{"formula": "HfCoAs", "sg": "Pnma", "case": "(010) surface, 9.4 Å film", "xc": "HSE", "remark": "doubtful: it includes the strain energy of another functional's geometry", "surface energy [J/m²]": 2.31}
{"formula": "Ag7Zn2Ga2", "sg": "Imm2", "case": "(010) surface plane, film 11.7 angstroms in thickness", "xc": "r²SCAN", "surface energy [J/m²]": 0.85}
{"formula": "RhNi2Al3", "sg": "P4/mmm", "case": "(101) surface plane, film 13.8 angstroms in thickness", "xc": "r2SCAN+rVV10", "surface energy [J/m²]": 2.64}
{"formula": "Mn2IrSi", "sg": "F-43m", "case": "(110) surface plane, film 4.1 angstroms in thickness", "xc": "GGA-PBEsol", "surface energy [J/m²]": 2.38}